Calculated properties

1. a-HfO$_{2}$ slab with 6.7 surface OH per nm², H2O adsorbed on a full inhibitor layer of (diethylamino)trimethylsilane (bound by SiMe3(NEt2) + H* → SiC3H9* + C4H11N; 2.5 per nm²), 1.19 nm² surface unit cell: r2SCAN+rVV10 (remark: one patch of a glass that a learned potential made) shortest distance from the molecule's H to the surface's O 1.68 Å, shortest distance from the molecule's O to the surface's H 1.98 Å, relative lengthening of the molecule's most elongated O-H bond upon adsorption 4 %, net charge of the adsorbed molecule by Bader charge analysis -0.02 e
2. amorphous SiO2 with 4.1 OH per nm², methoxo(methyl)bis(methylcyclopentadienyl)hafnium adsorbed on a full inhibitor layer of bis(dimethylamino)dimethylsilane (bound by SiMe2(NMe2)2 + H* → SiC4H12N* + C2H7N; 2.1 per nm²), less one molecule per cell,, 1.45 nm² cell: r2SCAN+rVV10 (remark: one patch of a glass that a learned potential made; the reference layer relaxed to a lower form; the slab has a lower form) shortest distance from the molecule's H to the surface's O 2.42 Å, vertical position of the precursor's Hf atom relative to the topmost non-hydrogen atom of the unperturbed layer, positive above 0.6 Å, net charge of the adsorbed molecule by Bader charge analysis 0.01 e
3. wurtzite CoO(0001) with 5.7 bridging OH per nm² (a model of native cobalt oxide), H2O adsorbed on a full inhibitor layer of acetic acid (bound by AcOH + OH* → C2H3O2* + H2O; 5.7 per nm²), 1.40 nm² surface unit cell: r2SCAN+rVV10 shortest distance from the molecule's H to the surface's O 1.88 Å, net charge of the adsorbed molecule by Bader charge analysis -0.02 e
4. amorphous Ta2O5 with 4.7 OH per nm², H2 adsorbed on a full inhibitor layer of acetic acid (bound by AcOH + OH* → C2H3O2* + H2O; 3.9 per nm²), 1.27 nm² cell: r2SCAN+rVV10 (remark: one patch of a glass that a learned potential made; the reference surface relaxed to a lower form; the slab has a lower form) shortest distance from the molecule's H to the surface's O 2.62 Å, net charge of the adsorbed molecule by Bader charge analysis 0.00 e